Computed values

With MS2, we obtain for GaBAs2 (space group P-4m2) (+2% (001) biaxial strain, out-of-plane dimension fixed) a calculated direct band gap of 1.003 eV.

Calculations on W3Mo (space group P42/mmc) with GGA-PBE yield a density of states within about 0.2 eV of the Fermi energy of 0.416 states/eV per atom.